[BEEF-vdW on rev-vdW-DF2 geometries] bare TiC(100), ordered monolayer of the phosphonic acid C12H27O3P (R-PO(OH)2 → RPO3H* + ½ H2, R = dodecyl) (remark: this kind of calculation missed its lab check): SAM packing density with the lowest energy per adsorbate (3.06 vs 3.57 vs 4.29) = 3.57 molecules/nm²
[r²SCAN-D4/SMD//B3LYP-D4] the aqueous cleavage of the Mo-O bond of MoO2(OH)-OMoO2OH (a cluster model of MoO3) by HF2⁻, 2 further explicit waters, etchant at 1 mol/L, an alternative to the lowest path found, a path on which the metal first binds the new group (remark: this method missed its lab check; the metal has fewer neighbors than in many solids, so may react far more easily than its film; the metal may hold too few waters; ωB97M-V's barriers on metals are below measured ones; forms with a further bridge, which can be much lower, were left out): Gibbs free energy barrier at 25 °C (largest rise from the reactants or any preceding minimum) = 24.7 kJ/mol